Simulation summary

Formula; System; Method; Remark; Result
Ru(0001) precovered with one monolayer of H in threefold fcc hollows; "reaction Hf(NMe2)4 → HfC8H24N4(H)* (in which its N bonds to the surface's H, with what it took from the surface in brackets; Hf(NMe2)4 = tetrakis(dimethylamido)hafnium), surface cell area 1.01 nm², p = 10 Pa"; transition-state theory on r²SCAN+rVV10; "this method missed its lab check on sticking probabilities; another reaction may be faster; the product can fall back, so it assumes a further step that takes 1 s"; "log10 of net reaction events per site per second at 150 °C, disregarding competing reactions -1.1; log10 of net reaction events per site per second at 250 °C, disregarding competing reactions -4.2; log10 of net reaction events per site per second at 350 °C, disregarding competing reactions -6.2; log10 of net reaction events per site per second at 450 °C, disregarding competing reactions -7.6"
bare W(110); "reaction C6H13F3NSi* → C3H4F3* + C3H9NSi* at a full inhibitor layer of (dimethylamino)dimethyl(3,3,3-trifluoropropyl)silane (bound by SiMe2(C2H4CF3)(NMe2) → SiC6H13NF3* + CH3*; 1.3 per nm²), 1.48 nm² cell"; transition-state theory on optB88-vdW//r²SCAN+rVV10; "r2SCAN+rVV10 missed its lab check on layers' densities and losses; with estimated vibrations"; "Arrhenius parameter Ea for the forward rate constant at 250 °C 0.69 eV; log10[k₊ (s⁻¹)] for the forward reaction at 250 °C 6.6; log10 of the forward rate per site in s⁻¹ at 250 °C, ignoring the reverse reaction 6.6"
model native oxide of Mo: a-MoO3, 4.1 OH nm⁻²; "reaction O-[C4H12NSi]* + Ru(EtCp)2 → O-Ru(EtCp)* + [C4H12NSi]EtCp (Ru(EtCp)2 = bis(ethylcyclopentadienyl)ruthenium) at a full inhibitor layer of bis(dimethylamino)dimethylsilane (bound by SiMe2(NMe2)2 + H* → SiC4H12N* + C2H7N; 2.0 per nm²), less one molecule per cell,, surface cell area 1.46 nm², p = 10 Pa"; transition-state theory on rev-vdW-DF2//r²SCAN+rVV10; "not checked against measurements; from a constrained structure, not a true saddle; its electronic state is in doubt; one patch of a glass that a learned potential made; the adsorbed precursor is ionized, so this holds only at about one per cell; with estimated vibrations"; "log10 of net reaction events per site per second at 150 °C, disregarding competing reactions -31.7; log10 of net reaction events per site per second at 250 °C, disregarding competing reactions -25.8; log10 of net reaction events per site per second at 350 °C, disregarding competing reactions -21.8"
amorphous HfO2 surface bearing 6.7 OH groups per nm²; "reaction C3H4F3S* + H* → CF3C2H4SH at a full inhibitor layer of CF3C2H4SH (bound by CF3C2H4SH + OH* → C3H4SF3* + H2O; 3.3 per nm²), 1.19 nm² periodic slab model"; HSE06-D3(BJ)//r²SCAN+rVV10; "r2SCAN+rVV10 missed its lab check on layers' densities and losses; one patch of a glass that a learned potential made"; "heat of reaction at the DFT energy level (ΔE), to adsorbed products 1.12 eV; reaction energy after desorption of the gaseous product 2.61 eV; desorption energy of the gaseous by-product 1.50 eV"
H-passivated Ge(100)-2×1 with each dimer atom bonded to one H; reaction Ge-H* + RuO4 → Ge-(RuO4·H)*, 1.28 nm² periodic slab model; rev-vdW-DF2//r²SCAN+rVV10; "r2SCAN+rVV10 missed its lab check on barriers; a lower path may exist; the path was followed in a higher electronic state"; apparent activation energy relative to the separated reactants -0.38 eV
Cu (111), bare; "reaction [C4H7O2]* + Ru(EtCp)2 → EtCp* + [C4H7O2]Ru(EtCp)* (Ru(EtCp)2 = bis(ethylcyclopentadienyl)ruthenium) at a full inhibitor layer of butanoic acid (bound by nPrCOOH → C4H7O2* + ½ H2; 6.1 per nm²), surface cell area 1.48 nm², p = 10 Pa"; transition-state theory on rev-vdW-DF2//r²SCAN+rVV10; "not checked against measurements; a surface atom is drawn up, over an unknown barrier; from a constrained structure, not a true saddle; with estimated vibrations"; log10(k/s⁻¹) from the adsorbed state at 250 °C -56.1
4H-SiC(0001) surface with each outermost Si atom capped by a single H; reaction Ru(tmm)(CO)3 → Ru(tmm)(CO)2* + CO (Ru(tmm)(CO)3 = tricarbonyl(trimethylenemethane)ruthenium), 0.98 nm² periodic slab model; HSE06-D3(BJ)//r²SCAN+rVV10; "r2SCAN+rVV10 missed its lab check on barriers; on the hexagonally stacked one of this polytype's two terraces"; "Ea from the adsorbed state 1.90 eV; apparent activation energy relative to the separated reactants 1.45 eV"
clean TiN (100) facet; "reaction [C6H5N]H* + Y(MeCp)3 → [C6H5N]Y(MeCp)2* + MeCpH (Y(MeCp)3 = tris(methylcyclopentadienyl)yttrium) at a full inhibitor layer of aniline (bound by aniline → C6H6N* + ½ H2; 4.5 per nm²), surface cell area 1.78 nm², p = 10 Pa"; transition-state theory on optB88-vdW//r²SCAN+rVV10; "not checked against measurements; from a constrained structure, not a true saddle; with estimated vibrations"; log10(k/s⁻¹) from the adsorbed state at 250 °C -39.2
amorphous Al2O3 surface bearing 7.2 OH groups per nm²; "reaction C8H11O2Si* + H* → C6H6 + C2H6O2Si* at a full inhibitor layer of trimethoxy(phenyl)silane (bound by SiPh(OMe)3 + H* → SiC8H11O2* + CH4O; 1.8 per nm²), 1.11 nm² periodic slab model"; transition-state theory on HSE06-D3(BJ)//r²SCAN+rVV10; "r2SCAN+rVV10 missed its lab check on layers' densities and losses; one patch of a glass that a learned potential made; the slab has a lower form; with estimated vibrations"; log10[k₊ (s⁻¹)] for the forward reaction at 250 °C -3.1
amorphous SiO2 with 4.1 OH per nm²; "reaction CoCp(CO)2 → Co(C5H5)(CO)* + CO (CoCp(CO)2 = dicarbonyl(cyclopentadienyl)cobalt) at a full inhibitor layer of (dimethylamino)trimethylsilane (bound by SiMe3(NMe2) + H* → SiC3H9* + C2H7N; 2.8 per nm²), less one molecule per cell,, 1.45 nm² cell"; optB88-vdW//r²SCAN+rVV10; "not checked against measurements; one patch of a glass that a learned potential made; the slab has a lower form"; "adsorbed-product state energy with respect to the isolated reactants 1.35 eV; ΔE, separated reactants → separated products 1.36 eV"
W-terminated WC(0001), bare; MoO2Cl2 adsorbed, 0.88 nm² periodic slab model; RPBE//r²SCAN+rVV10; "not checked against measurements; a bond of the adsorbed molecule is much longer than in the gas; a lower, reacted state exists; a structure isn't fully relaxed"; energy change on adsorption of the intact molecule (negative if bound) -2.22 eV
amorphous WO3 with 4.1 OH per nm² (a model of tungsten's native oxide); "tetrakis(dimethylamido)hafnium adsorbed on a full inhibitor layer of butylphosphonic acid (bound by BuPO3H2 + OH* → PC4H10O3* + H2O; 1.4 per nm²), 1.46 nm² cell"; rev-vdW-DF2//r²SCAN+rVV10; "not checked against measurements; one patch of a glass that a learned potential made"; energy change on adsorption of the intact molecule (negative if bound) -1.30 eV
native oxide of Co metal (wurtzite CoO(0001) model, 5.7 bridging OH groups per nm²); "tricarbonyl(trimethylenemethane)ruthenium adsorbed on a full inhibitor layer of (dimethylamino)trimethylsilane (bound by SiMe3(NMe2) + H* → SiC3H9* + C2H7N; 2.8 per nm²), less one molecule per cell,, surface cell area 1.40 nm², p = 10 Pa"; transition-state theory on optB88-vdW//r²SCAN+rVV10; "not checked against measurements; this method nearly closes the oxide's gap; with estimated vibrations"; base-10 logarithm of the equilibrium fractional coverage of the intact adsorbate at 250 °C, without reactions -5.3
H-terminated Si(110) (one H per top-layer Si atom); reaction Si-H* + MoO2Cl2 → Si-MoO2Cl* + HCl, surface cell area 1.25 nm², p = 10 Pa; transition-state theory on rev-vdW-DF2//r²SCAN+rVV10; "this method missed its lab check on sticking probabilities; a higher saddle may lie on the way; a spin crossing wasn't calculated; an unconfirmed saddle; from a constrained structure, not a true saddle"; log10(k/s⁻¹) from the adsorbed state at 250 °C -3.1
clean (010) surface of orthorhombic NiSi (Pnma, b < a and b < c); reaction Hf(NEtMe)4 → HfC9H24N3* + C3H8N* (Hf(NEtMe)4 = tetrakis(ethylmethylamido)hafnium), 2.26 nm² periodic slab model; optB88-vdW//r²SCAN+rVV10; "not checked against measurements; the slab has a lower form"; adsorbed-product state energy with respect to the isolated reactants -2.94 eV
hydroxylated hexagonal La2O3(0001) slab with a surface OH concentration of 10.0 nm⁻²; reaction Ru(EtCp)2 → Ru(EtCp)* + EtCp* (Ru(EtCp)2 = bis(ethylcyclopentadienyl)ruthenium), surface cell area 1.20 nm², p = 10 Pa; transition-state theory on ωB97M-V//r²SCAN+rVV10; "r2SCAN+rVV10 missed its lab check on sticking probabilities; crowded by its periodic images; the saddle covers only part of the step; the slab has a lower form; the surface has many forms, and lower ones may exist; with estimated vibrations"; log10(k/s⁻¹) from the adsorbed state at 250 °C -16.7